First-principles data

* HZO [Pc], Pt_{Hf}, polar orthorhombic phase, Hf and Zr in alternate (001) planes, charge -1, spin 1/2, about C1 symmetry, nucleus: Pt with 5 O at 2.02 to 2.20 Å, part of the defect and with the most spin: r²SCAN on HSE06 geometries (remark: transition-metal guests' couplings missed their lab check; much of the isotropic part may be the PAW potential's error; the orbital term is left out, and may be large; in a test radical the isotropic part was over 25% off the all-electron value) average of the three principal values of the ¹⁹⁵Pt hyperfine tensor 1999 MHz